K4ThSe4 (potassium thorium selenide) [P-1] | HSE06 | theoretical band gap 2.71 eV
AgTeF6 [Fm-3m], (001) surface, 8.6 Å film | GGA-PBEsol | work function 6.78 eV
Fe2Ir5Ni2 intermetallic, (001) slab, around 11 Å in thickness, indices relative to the ordered structure's axes | vdW-DF-C09 (remark: not the ground state) | magnetic moment 0.63 μB/atom
LiNbO3-type zinc metastannate [R3c], Mo_{Sn}, site fraction 1/8 | GGA-PBEsol (remark: doubtful: two programs disagree under PBEsol) | largest spin moment on one atom 1.442 μB